According to DFT-r2SCAN, ordered Sn0.5Si0.5O2 in P6_3 (remark: doubtful: the cell and its end members may not have kept one structure) has a mixing energy relative to SiO2 and SnO2 in the P6322 structure of 8.974 meV/atom.